* amorphous HfO2 surface with an F coverage of 6.7 nm⁻², reaction HfI* + 3 F* → Hf vacancy + HfF3I(g) at a top Hf atom (originally bonded to 5 F and 1 O), 1.19 nm² cell: RPBE//r2SCAN+rVV10 (remark: not checked against measurements; one patch of a glass that a learned potential made; the surface is metastable, as it has a lower form) energy cost of releasing the etch product from the surface into the gas phase 1.34 eV